r²SCAN+rVV10 run on rearranged form of bare β-Si3N4(0001), after replacing 2 N by 3 O at 5.3 places per nm², reaction 2 N(surface) + 3 H2O(g) → 3 O(surface) + 2 NH3(g), 1.50 nm² slab cell (remark: not checked against measurements; a rebuilt layer, which a real surface needn't reach; its edge-sharing tetrahedra may be unusually reactive; the slab may be too thin) finished: average reaction energy from zero to this coverage = -5.29 eV, average ΔE of reaction over the coverage range from 4.0 per nm² to the present coverage = -4.27 eV
PBEsol (partly with r²SCAN force constants) + T-matrix and Boltzmann transport run on diamond-cubic Ge (space group Fd-3m), S on Ge's site, charge +1, 1 unpaired electron, no free-carrier scattering, 1e20 defects/cm³, 300 K, relaxation-time approximation (remark: the same calculation in r2SCAN missed its lab check on dopants that give free carriers; leaves out scattering by the defect's spin or reorientation; from a small supercell, whose images affect the defect strongly; the host's gap nearly or wholly closes in this functional; sensitive to a small gap between the defect's levels) finished: frequency below which phonons carry 50% of the heat = 1.0 THz, mean free path below which phonons carry 50% of the heat = 570 nm
RPBE//rev-vdW-DF2 run on the reaction C2H4* → 2 CH2* on Al/Ni-terminated NiAl(110) finished: transition-state energy relative to the gas-phase reactant = 1.61 eV
PBEsol ΔSCF on HSE06 geometries run on a-Al2O3/a-InGaZnO4 stack, O atom (bonded to 1 Ga at 1.85 Å and 2 Zn at 1.90 to 1.95 Å; 4.6 Å from the defect's centre; 1.7 Å into the amorphous InGaZnO4 from the interface) at an O vacancy with added N (charge -1; 2.5 Å into the amorphous InGaZnO4 from the interface) in a stack (remark: atoms' shifts narrowly missed their lab check; one small model of the interface; includes a wider rearrangement of the stack) finished: O 1s chemical shift relative to the same atom in the absence of the defect = -0.30 eV, O 1s core-level shift in the initial-state approximation, with respect to the same atom in the absence of the defect = -0.33 eV, O 1s ΔBE, final-state part (with defect minus without, same atom) = 0.03 eV
scalar-relativistic CCSD(T) run on an isolated pair of neutral Ga and Re atoms, lowest electronic state found, head-on collision, by centre-of-mass energy (remark: not checked against measurements; lacks spin-orbit coupling, which matters here; less sure, as one determinant describes the pair poorly) finished: classical turning point at 30 eV = 1.400 Å
RPBE-D3//r²SCAN+rVV10 run on hexafluorobutadiene adsorbed on bare Si0.5Ge0.5(100), with buckled dimers (p(2×2)), coverage 0.82 per nm², intact (remark: the same calculation in r2SCAN+rVV10 missed its lab check; one random arrangement of the alloy) finished: adsorption energy (negative if bound) = -1.86 eV
r²SCAN+rVV10 on r²SCAN geometries run on Cu atom inserted into amorphous GeSe2, net charge +1, mean of the cells (remark: not checked against measurements; a learned potential made the glass; the guest binds to a flaw of the glass in some cells) finished: migration barrier over 10 Å from the lowest-energy site = 0.86 eV
RPBE run on (32-53) twin boundary in Mg-type Ru (remark: not checked against measurements) finished: work of separation = 4.12 J/m^2
optB88-vdW//rev-vdW-DF2 run on reaction Mo((CH3)3CNH)(NH3)* → Mo((CH3)3CNH2)(NH2)* on Mo/N-terminated β-Mo2N(001) (remark: this method puts whole depositions too far uphill) finished: reaction energy for separately adsorbed reactants and products = -0.09 eV
r²SCAN run on Pb-doped polar orthorhombic Hf0.5Zr0.5O2 (Pca2₁) with Pb on 9.38% of cation sites and charge-compensating vacancies on 4.69% of O sites, no applied stress, random alloy modelled by one Zr15Hf14Pb3O61 SQS, single-domain, axis convention: 1 the longest axis, 3 parallel to P on the fluorite-referenced branch (remark: not checked against measurements) finished: elastic constant C11 = 290 GPa, elastic constant C22 = 292 GPa, elastic constant C33 = 314 GPa, elastic constant C23 = 91 GPa, elastic constant C13 = 82 GPa, elastic constant C12 = 100 GPa
HSE run on substitutional Pt on the Mo site in freestanding 2H-MoSe2 monolayer (remark: a hybrid suits the metal reservoir poorly; a lower bound, as the guest's own compounds aren't counted; not checked against measurements) finished: formation energy of the neutral defect under Mo-rich conditions, with μ_Pt referenced to fcc Pt = 3.88 eV, formation energy of the neutral defect under Se-rich conditions, with μ_Pt referenced to fcc Pt = 1.57 eV
PBE0-D3(BJ) run on gas-phase reaction Se(NEtMe)2 + NH3 → Se(NH2)(NEtMe) + HNEtMe (remark: not checked against measurements) finished: enthalpy change of the reaction at 298 K = 13.6 kJ mol⁻¹, ΔrS(298 K, 1 bar) = 33 J/(mol K)
HSE06 on r²SCAN geometries run on amorphous In-Zn mixed oxide with a molar In-to-Zn ratio of 2:1, O atom (bonded to 3 In and 1 Zn at 1.98 to 2.22 Å), non-defective cell, melt-quench realization 2 (remark: such values missed their lab check; a learned potential made the glass) finished: ¹⁷O quadrupolar coupling constant C_Q = -1.86 MHz
HISS run on near-interfacial V_O in an amorphous HfO2/InGa3Zn2O8 bilayer, both layers amorphous, site with 2 Ga and 1 Hf neighbors in amorphous InGa3Zn2O8, 1.4 Å away from interface 1, electron chemical potential at the a-InGa3Zn2O8 VBM, with respect to O2 molecules (remark: one site in one model; includes a wider rearrangement of the stack; not converged with the cell's size; not checked against measurements) finished: formation energy (q = 0) = 2.55 eV
PBE0-D3(BJ)//ωB97X-D3(BJ) run on dissociative ionization of gas-phase SiF2ClBr by electron impact to give SiF2Br⁺ + Cl + 2e⁻ (remark: not checked against measurements) finished: thermodynamic threshold energy at 0 K = 13.24 eV
detailed balance with unit sticking on rev-vdW-DF2 run on Al(C2H5)2Br on the Al-terminated (110) surface of Al3Ta (remark: this method missed its lab check on binding energies; some starts fell apart, so it may be short-lived) finished: log10 k_des (s⁻¹) at 200 °C = 0.1, log10 k_des (s⁻¹) at 300 °C = 3.2, log10 k_des (s⁻¹) at 400 °C = 5.4
transition-state theory on ωB97M-V//r²SCAN+rVV10 run on a-SiO2 with a surface OH coverage of 4.1 per nm², HfCl4 adsorbed on a full inhibitor layer of butyl(dimethylamino)dimethylsilane (bound by SiMe2(nBu)(NMe2) + H* → SiC6H15* + C2H7N; 2.1 per nm²), in-plane cell area 1.45 nm² (remark: not checked against measurements; one patch of a glass that a learned potential made; the slab has a lower form; with estimated vibrations) finished: Arrhenius E_des for intact molecular desorption at 250 °C = 0.96 eV, log10[k_des,mol (s⁻¹)] at 150 °C = 5.9, log10[k_des,mol (s⁻¹)] at 250 °C = 8.1, log10[k_des,mol (s⁻¹)] at 350 °C = 9.5
r²SCAN with half a core hole run on non-crystalline InGaZnO4, O atom (neighbours Ga at 1.89 Å (which has 4 O), Ga at 1.90 Å (4 O), In at 2.28 Å (6 O)), quenched structure 5, no defects, broadening of 1 eV, energy axis shifted so the ZnO peak matches experiment (remark: not checked against measurements; a learned potential made the glass) finished: O K-edge absorption cross section at the 1st of 3 peaks = 1.15 Mb, O K-edge absorption cross section at the 2nd of 3 peaks = 1.40 Mb, photoabsorption cross-section σ at the 3rd of 3 O K-edge peaks = 0.41 Mb
CCSD(T)//ωB97X-D3(BJ) run on gas-phase reaction e + COBr → CO + Br⁺ + 2e (remark: not checked against measurements) finished: thermodynamic threshold energy at 0 K = 11.51 eV
HISS run on one added water molecule (whole or as two hydroxyls) in amorphous In-Zn oxide (In:Zn = 5:1), at a site beside a void where it rests at charge 0 as two hydroxyls, with O bonded to In at 2.17 Å, In at 2.30 Å, In at 2.34 Å, and O bonded to In at 2.17 Å, In at 2.32 Å, In at 2.58 Å, Fermi level at the conduction band minimum, against water vapour (remark: a learned potential made the glass; not checked against measurements, and a related check on crystals missed; without dispersion; one site in one model) finished: defect formation energy, q = 0 = -1.26 eV
ωB97X-D3(BJ) run on gaseous BMe2(OH)⁺, doublet, cation of: hydroxydimethylborane finished: Hirshfeld charge of the boron atom = 0.35 e, least positive methyl ligand charge (Hirshfeld) = 0.25 e, most positive sum of stockholder (Hirshfeld) atomic charges over one methyl ligand = 0.30 e, hydroxo ligand Hirshfeld charge q(OH) = 0.10 e, spin population (Hirshfeld) of the boron atom = 0.18, lowest Hirshfeld spin population among the CH3 ligands = 0.33
transition-state theory on r²SCAN+rVV10 run on bare W(110), reaction Hf(MeCp)2Me(OMe) → Hf(MeCp)2(OMe)* + Me* (Hf(MeCp)2Me(OMe) = methoxo(methyl)bis(methylcyclopentadienyl)hafnium) at a full inhibitor layer of butanal (bound by butanal → C4H7O* + ½ H2; 4.0 per nm²), 1.48 nm² cell, gas at 10 Pa (remark: not checked against measurements; an unconfirmed saddle; with estimated vibrations) finished: log10 of the first-order pre-exponential factor for reaction of the adsorbed species in s⁻¹ at 250 °C = 9.7, log10 of the forward rate constant from the adsorbed state (s⁻¹) at 250 °C = -14.7
r²SCAN+rVV10 run on H-covered Si(110), reaction PH3(g) + H* → PH2* + H2(g) (exchange with a surface group; the two bonds swap partners) at a surface Si atom, 1.25 nm² cell finished: length of the newly formed P-Si bond in the product = 2.28 Å
scalar-relativistic PBE0 run on isolated neutral Li–Y atom pair, lowest-energy state found, zero impact parameter, as a function of c.m. collision energy (remark: not checked against measurements) finished: classical turning point at 1 eV = 1.927 Å, classical turning point at 3 eV = 1.628 Å, classical turning point at 10 eV = 1.297 Å, classical turning point at 30 eV = 1.021 Å, classical turning point at 100 eV = 0.724 Å, classical turning point at 300 eV = 0.500 Å
harmonic transition-state theory on optB88-vdW//rev-vdW-DF2 run on SiCH3* → CH3* + Si* on Ni(111) (remark: the same calculation in rev-vdW-DF2 missed its lab check on barriers) finished: base-10 logarithm of the forward reaction rate constant in s⁻¹ at 200 °C = -1.5, base-10 logarithm of the forward reaction rate constant in s⁻¹ at 300 °C = 1.0, base-10 logarithm of the forward reaction rate constant in s⁻¹ at 400 °C = 2.8, log10 k_b (s⁻¹ per site, unit coverages) at 300 °C = 7.3
PBE0-D3(BJ) run on gas-phase reaction Al(CH3CH(CH2)CH3)2(acac) → Al(CH3CH(CH2)CH3)(acac)(CH3) + CH3CHCH2, acac: acetylacetonate (remark: not checked against measurements) finished: molar reaction enthalpy at 298 K = 89.0 kJ mol⁻¹, entropy change of the reaction at 298 K and 1 bar = 203 J/(mol K)
r²SCAN + defect scattering theory run on copper dialuminide (space group I4/mcm), Pd atom occupying an Al lattice site (remark: not checked against measurements) finished: Tr(Δρ_0)/(3c) (c → 0) = 7.21 μΩ cm per at.%, Δρ_0,a/c in the dilute limit = 7.61 μΩ cm per at.%, out-of-plane (c-axis) residual resistivity per at.%, dilute limit = 6.39 μΩ cm per at.%
ωB97X-D3(BJ) run on gaseous CClBr3⁺, doublet, rearranged, cation of: tribromochloromethane (remark: the ion is at best metastable) finished: Hirshfeld charge of the carbon atom = 0.01 e, Hirshfeld charge of the chlorine atom = 0.13 e, Hirshfeld q_min(Br) = 0.16 e, most positive Hirshfeld charge on a single Br atom = 0.35 e, spin population (Hirshfeld) of the carbon atom = 0.02, spin population (Hirshfeld) of the chlorine atom = 0.00
r²SCAN ΔSCF on HSE06 geometries run on Al2O3-covered GaN(0001), O atom (bonded to 3 Al at 1.72 to 1.85 Å; 4.4 Å from the defect's centre; 5.1 Å into the amorphous Al2O3 from the interface at the Ga face (0001) of GaN) at an O vacancy (charge +2; 3.6 Å into the amorphous Al2O3 from the interface at the Ga face (0001) of GaN) in a stack (remark: atoms' shifts narrowly missed their lab check; one small model of the interface; the glass has partly ordered; includes a wider rearrangement of the stack) finished: O 1s chemical shift relative to the same atom in the absence of the defect = 0.91 eV
r²SCAN run on amorphous Ga-Zn mixed oxide with a molar Ga-to-Zn ratio of 1:2, O atom (bonded to 4 Zn; 3.75 Å from the defect) at interstitial H (charge +1; as a hydroxyl; nearest metals Zn at 2.3 Å, Zn at 2.4 Å, Ga at 2.5 Å, Zn at 2.5 Å and Zn at 2.6 Å) (remark: such values missed their lab check; a learned potential made the glass) finished: ¹⁷O quadrupolar coupling constant C_Q = 4.65 MHz, asymmetry parameter η of the electric field gradient tensor = 0.15
r²SCAN run on In-Ga-Zn oxide (amorphous, 4:1:1 metal atomic ratio), O atom (bonded to 3 In and 1 Zn at 1.95 to 2.26 Å), non-defective cell, melt-quench realization 3 (remark: such values missed their lab check; a learned potential made the glass) finished: ¹⁷O quadrupolar coupling constant C_Q = -1.95 MHz, asymmetry parameter η of the electric field gradient tensor = 0.78
DFT-LDA run on anatase TiO2 with 1 Si for Ti in 8 formula units, (101) film at +2% biaxial strain, space group Cm, the ideal anatase cell's axes, single domain at 0 K and fixed strain (remark: the same calculation in r2SCAN+rVV10 missed its lab check) finished: secant permittivity along the film normal between ±1 MV/cm = 32.3, electric-field-induced polarisation at 1 MV/cm along the stiffer of the two film-normal directions = 2.76 μC/cm2, out-of-plane energy storage density at 1 MV/cm (stiffer polarity) = 1.38 J/cm³